Calculated properties

r²SCAN+U run on Y2Co(SO4)2(TeO3)2 in P-1, neutral Te vacancy, Te-rich finished: formation energy = 6.1 eV
DFT-r2SCAN run on ZnAu2F8 in P2_1/c, #14, neutral zinc vacancy, Zn-rich chemical potentials finished: formation energy = 8.3 eV
DFT-r2SCAN run on Ba3ZnNb2O9 in P-3m1, #164, neutral oxygen vacancy, Wyckoff position 6i (0.17, 0.83, 0.68), O-rich limit finished: formation energy = 5.9 eV
DFT-r2SCAN run on orthorhombic FeSi2, neutral silicon vacancy, 16g position, fractional coordinates 0.13, 0.23, 0.45, Si-rich chemical potential finished: formation energy = 3.1 eV